Simulation summary

| formula | space group | theory | result |
|---|---|---|---|
| monoclinic Ba3Hf2VO9 | C2/m, monoclinic | r²SCAN+U | rms vibrational amplitude of V in the a direction at 298 K 0.058 angstrom; u_rms(V) along b at 298 K 0.060 angstrom; 298 K rms displacement ⟨u_c²⟩^(1/2) of vanadium atoms 0.060 angstrom; rms vibrational amplitude of O in the a direction at 298 K 0.081 angstrom; u_rms(O) along b at 298 K 0.081 angstrom; 298 K rms displacement ⟨u_c²⟩^(1/2) of oxygen atoms 0.081 angstrom |
| Nd2CoPtO6 | P21/c | r²SCAN+U | rms vibrational amplitude of Nd in the a direction at 298 K 0.074 angstrom; u_rms(Nd) along b at 298 K 0.068 angstrom; 298 K rms displacement ⟨u_c²⟩^(1/2) of neodymium atoms 0.073 angstrom; rms vibrational amplitude of Co in the a direction at 298 K 0.071 angstrom; u_rms(Co) along b at 298 K 0.071 angstrom; 298 K rms displacement ⟨u_c²⟩^(1/2) of cobalt atoms 0.071 angstrom |